Simulation summary

According to r2SCAN meta-GGA, Ho3GaO6 in Cmc21, No. 36 has an elastic constant (C44) of 63.8 GPa, an elastic constant (C55) of 56.0 GPa and an elastic constant (C66) of 54.3 GPa. At the r2SCAN meta-GGA level, ordered Ba0.5Sr1.5Si in Pmc21, No. 26 shows an elastic constant (C44) of 17.1 GPa, an elastic constant (C55) of 24.1 GPa and an elastic constant (C66) of 16.4 GPa. At the r2SCAN meta-GGA level, ordered Mg0.5Zn0.5SiP2 in I-4, No. 82 shows an elastic constant (C16) of -0.8 GPa. At the r2SCAN meta-GGA level, Ag2CdSiTeS3 in Cm, No. 8 shows an elastic constant (C46) of -0.7 GPa. According to r2SCAN+U and HSE06, CrTiMoO6 in P42nm, No. 102 has an elastic constant (C11) of 312 GPa, an elastic constant (C12) of 210 GPa, an elastic constant (C13) of 169 GPa, an elastic constant (C33) of 434 GPa, an elastic constant (C44) of 125 GPa and an elastic constant (C66) of 229 GPa. At the r2SCAN meta-GGA level, Zn3CrN4 in Pmn21, No. 31 shows an elastic constant (C11) of 260 GPa, an elastic constant (C12) of 128 GPa, an elastic constant (C13) of 111 GPa, an elastic constant (C22) of 262 GPa, an elastic constant (C23) of 109 GPa and an elastic constant (C33) of 309 GPa. At the r2SCAN meta-GGA level, Li4Ta3NbO12 in R3 shows an elastic constant (C11) of 232 GPa, an elastic constant (C12) of 57.2 GPa, an elastic constant (C13) of 81.1 GPa, an elastic constant (C33) of 274 GPa, an elastic constant (C44) of 84.7 GPa and an elastic constant (C14) of 1.3 GPa. According to r2SCAN meta-GGA, BaSn3O4 in P-62c, No. 190 has an elastic constant (C11) of 52.3 GPa, an elastic constant (C12) of 30.9 GPa, an elastic constant (C13) of 19.8 GPa, an elastic constant (C33) of 135 GPa and an elastic constant (C44) of 33.9 GPa.